DFT results

At the PBEsol level, a (001)-oriented surface of NaCl-type gadolinium nitride (d_slab = 9.8 Å) shows a net moment of 3.50 μB/atom.
At the PW91 level, a neutral Mn vacancy defect (Vac(Mn)) (site 2 of 2) in Mn3O4 (manganese(II,III) oxide) (I41/amd) (28 atoms/cell) (remark: doubtful: the moment doesn't fit the electron count, so bands are partly filled on this k-mesh) shows a net spin moment of the cell of 4.263 μB and a largest spin moment on one atom of 4.241 μB.
At the vdW-DF-cx level, zinc-blende silicon carbide shows a theoretical band gap of 1.34 eV. Experiment gives it a band gap of 2.4 eV (beta).
At the MACE-MPA-0 (machine-learned potential) level, Fe substituting for Pt in SnPtSe4 (Imma) (1 in 4) shows a substitution energy of 0.37 eV.